First-principles data

When ordered FeSi0.5Ge3.5As1.5P2.5 (P1) is calculated with DFT-HSE06 (remark: doubtful: it includes the strain energy of another functional's geometry), the mixing enthalpy with respect to P1 Fe2Si8As3P5 and P1 Fe2Ge8As3P5 is 7.312 meV/atom.